Simulation summary

Calculations on the 8 Ga atoms in amorphous In-Ga-Zn-O (In:Ga:Zn = 5:1:3) (pristine structure from quench run 2) with r²SCAN (remark: not checked against measurements; a learned potential made the glass) yield a mean initial-state ΔE_B(Ga 1s) for the 8 sites with Ga–O coordination number 4 (zero at the mean of all Ga sites) of 0.00 eV. Calculations on the 21 Ga atoms in amorphous In-Ga-Zn-O (In:Ga:Zn = 1:3:6) (pristine structure from quench run 3) with r²SCAN (remark: not checked against measurements; a learned potential made the glass) yield a mean initial-state ΔE_B(Ga 1s) for the 19 sites with Ga–O coordination number 4 (zero at the mean of all Ga sites) of 0.00 eV. Calculations on the 14 Ga atoms in amorphous In-Ga-Zn-O (In:Ga:Zn = 2:1:2) (pristine structure from quench run 4) with r²SCAN (remark: not checked against measurements; a learned potential made the glass) yield a mean initial-state ΔE_B(Ga 1s) for the 10 sites with Ga–O coordination number 4 (zero at the mean of all Ga sites) of 0.02 eV and a mean initial-state ΔE_B(Ga 1s) for the 3 sites with Ga–O coordination number 5 (zero at the mean of all Ga sites) of -0.05 eV. Calculations on the 72 Ga atoms in amorphous-phase Ga2O3 (pristine structure from quench run 4) with r²SCAN (remark: not checked against measurements; a learned potential made the glass) yield a mean initial-state ΔE_B(Ga 1s) for the 34 sites with Ga–O coordination number 4 (zero at the mean of all Ga sites) of 0.03 eV, a mean initial-state ΔE_B(Ga 1s) for the 33 sites with Ga–O coordination number 5 (zero at the mean of all Ga sites) of 0.02 eV and a mean initial-state ΔE_B(Ga 1s) for the 5 sites with Ga–O coordination number 6 (zero at the mean of all Ga sites) of -0.30 eV. Calculations on the 24 Ga atoms in amorphous InGaZnO4 (defect-free, quenched sample 8) with r²SCAN (remark: not checked against measurements; a learned potential made the glass) yield a mean initial-state ΔE_B(Ga 1s) for the 19 sites with Ga–O coordination number 4 (zero at the mean of all Ga sites) of -0.05 eV and a mean initial-state ΔE_B(Ga 1s) for the 5 sites with Ga–O coordination number 5 (zero at the mean of all Ga sites) of 0.19 eV. Calculations on the 28 Ga atoms in amorphous In-Ga-Zn-O (In:Ga:Zn = 2:2:1) (pristine structure from quench run 6) with r²SCAN (remark: not checked against measurements; a learned potential made the glass) yield a mean initial-state ΔE_B(Ga 1s) for the 19 sites with Ga–O coordination number 4 (zero at the mean of all Ga sites) of 0.00 eV and a mean initial-state ΔE_B(Ga 1s) for the 9 sites with Ga–O coordination number 5 (zero at the mean of all Ga sites) of 0.00 eV.